{"compound": "Mg4Bi2BrCl", "space_group": "P2/m", "method": "PET-OMat-S (machine-learned potential)", "Poisson's ratio νH in the Hill approximation": 0.316, "polycrystalline P-wave velocity [km/s]": 3.361, "transverse sound velocity vt of the polycrystalline aggregate [km/s]": 1.742, "Debye temperature from elastic constants [K]": 178.8}